| formula | symmetry | theory | remark | density [g/cm³] |
|---|---|---|---|---|
| rhombohedral Bi1 Pt8 Sr3 | R3m, rhombohedral | DFT-r2SCAN | - | 14.2 |
| monoclinic O8 Pt3 Zn2 | C2/m, monoclinic | DFT-r2SCAN | elastically unstable | 9.32 |